Simulation summary

PBEsol gives BaCu2GaS4 (I-42m) an E_form of -0.86 eV/atom.
HSE06 gives Pt6Ni5P(001) surface (Immm, No. 71) (17.2 Å thick) an average DOS within approximately ±0.2 eV of the Fermi level of 0.297 states/eV per atom, a spin polarization P close to the Fermi level of -22.67 % and a maximum site-projected spin moment of 1.450 μB.
LDA predicts that FeCo3Pd2(11-20) surface (P3m1, No. 156) (5.2 Å thick) has a work function Φ of 4.64 eV.
r2SCAN predicts that a neutral zinc vacancy defect (v_Zn) in ordered Hf0.5Zr0.5Zn2 (F-43m, No. 216) (cell size N_atoms = 24) has an average nearest-neighbor outward relaxation at the defect site of -0.050 Å and a largest displacement of a host atom of 0.052 Å.
r2SCAN gives a neutral tin vacancy defect (v_Sn) in tusionite (MnB2SnO6) (cell size N_atoms = 40) a total spin moment per cell of 16 μB and a maximum site-projected spin moment of 3.857 μB.
r2SCAN predicts that Zr2Nb3Fe (R-3m, No. 166) has a length of lattice vector a of 5.597 Å and a unit cell dimension c of 12.33 Å.
r2SCAN gives MgAu3Zn4(010) surface (C2/m, No. 12) (9.1 Å thick) an avg. NN distance rNN of 2.658 Å, an extent of the slab's atomic coordinates along the surface normal of 7.233 Å and a smallest interatomic separation of 2.626 Å.
PBEsol+DMFT predicts that ScFeSi(100) surface (I4/mmm, No. 139) (3.8 Å thick) has a largest long-lived d-shell local moment in the paramagnetic state of 1.873 μB and a max. instantaneous d moment of 2.317 μB.
r2SCAN+SOC gives the (110) surface of BaMg3 (Fm-3m) (22.0 Å film) a work function Φ of 2.56 eV.
AM05 predicts that a neutral Ga-on-Al antisite (site 2 of 2) in GaAlSb2 (C222) (24-atom cell, from the pure elements) (remark: doubtful: it includes the strain energy of another functional's geometry) has an energy of formation of -0.11 eV.
PBEsol gives the (010) surface of RbGeF2Cl (P21/m) (9.0 Å film) a theoretical direct band gap of 3.203 eV.
r2SCAN gives gold incorporated on the palladium sublattice (Au_Pd) (site 2 of 3) in Ca4Pd3Sb8 (P-4m2, No. 115) (sublattice concentration 1/6) a substitution energy of 0.69 eV.
r2SCAN predicts that a neutral Y vacancy (next to 16 Ga) in Y2PdGa7 (P4mm) (30-atom cell) has an average DOS within approximately ±0.4 eV of the Fermi level of 0.300 states/eV per atom.
GAM predicts that Cs2MgSnS4 (I-42m, No. 121) has a V/N of 31.9 Å^3/atom.
SevenNet-l3i5 (machine-learned potential) predicts that PbSn2HgTe4 (P2/m, No. 10) has a Voigt–Reuss–Hill shear modulus of 18.44 GPa, a VRH-averaged elastic modulus E of 47.69 GPa and a νH of 0.293.
LDA gives Ti2Te3(100) surface (C2/m, No. 12) (12.0 Å thick) a work function Φ of 4.64 eV.